## Ca<sub>6</sub>SnO<sub>8</sub> (space group #225)
PET-OMAD-S (machine-learned potential) results
B<sub>0</sub>: 104 GPa

## CaSc2O4 (space group Cmcm)
PET-OMAD-S (machine-learned potential) results
B<sub>0</sub>: 152 GPa

## Sr<sub>3</sub>Al (space group #123)
PET-OMAD-S (machine-learned potential) results
B<sub>0</sub>: 17 GPa

## Zr2GeC (space group R-3m)
PBEsol results
B<sub>0</sub>: 151 GPa

## LiAlSn<sub>2</sub>O<sub>6</sub> (space group #146)
SevenNet-l3i5 (machine-learned potential) results
B<sub>0</sub>: 125 GPa

## WGeSi (space group I4mm)
PBEsol results
B<sub>0</sub>: 211 GPa

## SnPbCl<sub>4</sub> (space group #2)
SevenNet-l3i5 (machine-learned potential) results
B<sub>0</sub>: 9 GPa

## Pd<sub>3</sub>Ag<sub>2</sub>AuO<sub>6</sub> (space group #10)
MACE-MPA-0 (machine-learned potential) results
B<sub>0</sub>: 114 GPa

## Zr2SiGe (space group Pmn21)
PET-MAD-S 1.6 (machine-learned potential) results
B<sub>0</sub>: 122 GPa

## Ni<sub>2</sub>AuAg<sub>3</sub> (space group #123)
PBEsol results
B<sub>0</sub>: 155 GPa

## In<sub>3</sub>AlSbAs<sub>3</sub> (space group #160)
PET-OMat-S (machine-learned potential) results
B<sub>0</sub>: 49 GPa

## VSiW (space group #107)
PBEsol results
B<sub>0</sub>: 240 GPa

## Ta2Nb (space group I4/mmm)
HSE03+SOC results
B<sub>0</sub>: 196 GPa

## RbYSeTe (space group #160)
SevenNet-0 (machine-learned potential) results
B<sub>0</sub>: 30 GPa

## LiSnAs (space group #166)
PET-OMAD-S (machine-learned potential) results
B<sub>0</sub>: 40 GPa

## IrPtAl2 (space group Pmmm)
MACE-MPA-0 (machine-learned potential) results
B<sub>0</sub>: 241 GPa